Task: estimate the r2SCAN on HSE06 geometries result for the Mg$_\text{Al}$-Mg$_\text{Al}$ complex in 2H-AlN (charge -1, spin 1/2, about Cs symmetry, nucleus: Al with 4 N at 1.86 to 1.89 Å, 1.86 Å from the atom with the most spin, mean of 2 alike) (remark: the isotropic part lacks core polarization).
Answer: ²⁷Al Fermi contact coupling A$_{iso}$ -24.8 MHz and axial part b of the aluminum-27 hyperfine interaction (A∥ = A$_{iso}$ + 2b) 0.50 MHz

Q: What does r2SCAN on HSE06 geometries give for N on O's site next to interstitial H in θ-Al2O3 (C2/m) (charge -1, spin 1/2, on the O site with 3 Al at a mean 1.83 Å, about Cs symmetry, nucleus: Al with 4 O at 1.78 to 1.84 Å, 2.18 Å from the atom with the most spin, mean of 2 alike) (remark: this charge is never the stable one; the isotropic part lacks core polarization)?
A: The ²⁷Al Fermi contact coupling A$_{iso}$ is 239 MHz and the axial part b of the aluminum-27 hyperfine interaction (A∥ = A$_{iso}$ + 2b) is 18.3 MHz.